crystal & symmetry & system & method & wire grid's extinction ratio at 365 nm [dB] & wire grid's transmittance at 365 nm [%] \\
\hline
scandium magnesium oxide (Sc$_4$MgO) & C2/c & - & Meep, on r2SCAN & 17.5 & 62 \\
RhSiSe & Pbca & - & Meep, on r2SCAN+rVV10 with the gap of HSE06 & 38.3 & 58 \\
PrCr2Si2C & P4/mmm & gap: HSE06, wavelength: 365, period: 100, width: 30, height: 150 & Meep, on PBEsol & 31.6 & 65 \\
intermetallic TiFeIrAl & F-43m & - & Meep, on r2SCAN with the gap of HSE06 & 52.9 & 49 \\
Li$_2$In$_2$AlGe$_2$As & Cc & - & Meep, on r2SCAN with the gap of HSE06 & 61.8 & 57 \\
Co$_2$Si$_3$Se$_3$ & R-3 & - & Meep, on r2SCAN+rVV10 with the gap of HSE06 & 48.3 & 52 \\
titanium niobium oxide (TiNb$_2$O$_3$) & P4/mmm & - & Meep, on r2SCAN+U & 21.3 & 64 \\
Pr4W8Si8C3 & P4/mmm & - & Meep, on r2SCAN & 37.1 & 64 \\
tantalum iridium indium antimonide (Ta$_2$Ir$_2$InSb) & I-42d & - & Meep, on r2SCAN with the gap of HSE06 & 49.6 & 57 \\
Os2TiAl & P4/mmm & - & Meep, on r2SCAN & 49.0 & 58 \\
rhodium silver phosphide (Rh$_4$AgP$_{12}$) & Im-3 & - & Meep, on r2SCAN+rVV10 & 52.9 & 54 \\
IrSiSe & P2$_1$/c & gap: G0W0, wavelength: 365, period: 100, width: 30, height: 150 & Meep, on r2SCAN+rVV10 with the gap of G0W0 from r2SCAN & 29.4 & 59 \\